First-principles data

According to r2SCAN+rVV10, the reaction Ge-H* + HfCp(NMe2)3 → Ge-Hf(C5H5)(NMe2)2* + HNMe2 (HfCp(NMe2)3 = (cyclopentadienyl)tris(dimethylamido)hafnium) on Si0.5Ge0.5(100)-(2×1):H (1 H per dimer atom) (surface cell area 1.22 nm²) (remark: one random arrangement of the alloy) has a length of the new Hf-Ge bond in the product of 2.81 Å. According to r2SCAN+rVV10, the reaction [C2H6N]* + Mo(CO)6 → [C2H6N]Mo(CO)5* + CO at a full inhibitor layer of bis(dimethylamino)dimethylsilane (bound by SiMe2(NMe2)2 → SiC4H12N* + C2H6N*; 1.1 per nm²) on clean TiN(100) (surface cell area 1.78 nm²) (remark: not checked against measurements; other bonds change too) has a reaction energy from the separated reactants to the adsorbed products of -0.52 eV and a reaction energy including product desorption, relative to the separated reactants of 0.66 eV. According to r2SCAN+rVV10, trichloro(cyclopentadienyl)hafnium adsorbed on a full inhibitor layer of aniline (bound by aniline + OH* → C6H6N* + H2O; 4.2 per nm²), less one molecule per cell, on OH-terminated amorphous HfO2 (6.7 OH nm⁻²) (surface cell area 1.19 nm²) (remark: one patch of a glass that a learned potential made) has a nearest-neighbor distance from the molecule's Cl to surface H of 2.50 Å, a Δz of the precursor's Hf from the undisturbed layer's top heavy atom, positive above it of 0.1 Å and an adsorbate net charge from Bader analysis of 0.01 e. According to transition-state theory on optB88-vdW//r2SCAN+rVV10, the reaction MoCl5 → MoCl4* + Cl* at a full inhibitor layer of aniline (bound by aniline → C6H6N* + ½ H2; 3.7 per nm²), less one molecule per cell, on clean Cu(110) (supercell area 1.08 nm², p_gas = 10 Pa) (remark: not checked against measurements; other bonds change too; the inhibitors move aside, over an unknown barrier; the product can fall back, so it assumes a further step that takes 1 s; with estimated vibrations) has a log10(net TOF / s⁻¹) at 250 °C, without competing reactions of -1.4, a log10(net TOF / s⁻¹) at 400 °C, without competing reactions of -1.0 and a log10(net TOF / s⁻¹) at 550 °C, without competing reactions of -0.6.